r²SCAN gives the Cd-Ge pair (Cd_Ga–Ge_Ga) in gallium nitride (charge state 0) (remark: such values missed their lab check) a N 1s EB(defective) − EB(pristine) in the initial-state picture for an atom 1.2 Å from the defect centre of 0.01 eV, a N 1s core-electron binding energy shift ΔCEBE referenced to defect-free bulk (initial-state model, mean of 2 atoms at a distance of 2.5 Å from the defect centre) of 0.61 eV, an initial-state N 1s BE shift vs. pristine bulk (one atom at 2.7 Å from the defect center, lower-valued of 2 distinct environments there) of -0.63 eV, an initial-state ΔEB(N 1s) w.r.t. perfect crystal (one atom at r = 2.7 Å from defect center, higher-valued of 2 site types at this r) of -0.56 eV, a N 1s EB(defective) − EB(pristine) in the initial-state picture for an atom 3.4 Å from the defect centre of 0.54 eV and a N 1s EB(defective) − EB(pristine) in the initial-state picture for an atom 3.6 Å from the defect centre of -0.65 eV.